DFT results

* β-Si3N4, Pt_{Si} defect, net charge -2 e: r²SCAN (remark: the ground state's spin is unsure) Bader effective charge of an individual N atom at a distance of 3.3 Å from the defect center -2.32 e, Bader effective charge of an individual Si atom at a distance of 3.4 Å from the defect center 3.08 e